Simulation summary

Formula	Symmetry	System	Method	Remark	Vacuum work function [eV]
GePt2Si	-	(001) slab, around 7 Å in thickness, indices relative to the ordered structure's axes, outermost Ge exchanged for Sn	DFT-PBEsol	-	4.71
monoclinic copper germanium sulfide(010) slab	-	slab thickness = 5.6 Å	DFT-r2SCAN	doubtful	5.31
ZrSnSe4	P2/m	sheet, 2 layers	DFT (LDA)	-	6.08
rhombohedral MoW4(0001) slab	R-3m	slab thickness = 9.1 Å	DFT-r2SCAN	-	4.18